r2SCAN run on amorphous InGaZnO4 (cooled at 3 K/ps), 10 O atoms (those within 4 Å of the defect) at an O vacancy (charge +2; the missing O was bonded to 2 In, 1 Ga and 1 Zn; nearest metals Zn at 2.3 Å, Ga at 2.3 Å, In at 2.4 Å, In at 2.4 Å and Zn at 3.7 Å) (remark: not checked against measurements; a learned potential made the glass; without the cell's charged background, about 0.2 eV higher per unit of positive charge) finished: mean O 1s binding energy shift in the initial-state approximation, relative to the same atoms without the defect = 0.27 eV
r2SCAN run on amorphous Ga-Zn oxide (Ga:Zn = 1:2), 12 O atoms (those within 4 Å of the defect) at an O vacancy (charge +2; the missing O was bonded to 1 Ga and 2 Zn; nearest metals Zn at 1.7 Å, Ga at 2.6 Å, Zn at 3.1 Å, Zn at 3.2 Å and Ga at 3.3 Å) (remark: not checked against measurements; a learned potential made the glass; without the cell's charged background, about 0.2 eV higher per unit of positive charge) finished: mean O 1s binding energy shift in the initial-state approximation, relative to the same atoms without the defect = -0.01 eV
r2SCAN run on amorphous phase of In-Ga-Zn-O with 1:2:1 cation stoichiometry, 12 O atoms (those within 4 Å of the defect) at interstitial H (charge -1; as H on metal; nearest metals In at 1.7 Å, Ga at 1.8 Å, Ga at 2.5 Å, Zn at 3.1 Å and Ga at 3.4 Å) (remark: not checked against measurements; a learned potential made the glass; usually not the lowest form at this charge; includes a lasting rearrangement of the glass; without the cell's charged background, about 0.2 eV higher per unit of positive charge) finished: mean O 1s binding energy shift in the initial-state approximation, relative to the same atoms without the defect = -0.05 eV
r2SCAN run on amorphous phase of In-Ga-Zn-O with 2:3:1 cation stoichiometry, 13 O atoms (those within 4 Å of the defect) at an O vacancy (charge +2; the missing O was bonded to 4 In; nearest metals In at 2.0 Å, In at 2.3 Å, In at 2.3 Å, In at 2.4 Å and Ga at 3.8 Å) (remark: not checked against measurements; a learned potential made the glass; includes a lasting rearrangement of the glass; without the cell's charged background, about 0.2 eV higher per unit of positive charge) finished: mean O 1s binding energy shift in the initial-state approximation, relative to the same atoms without the defect = 0.15 eV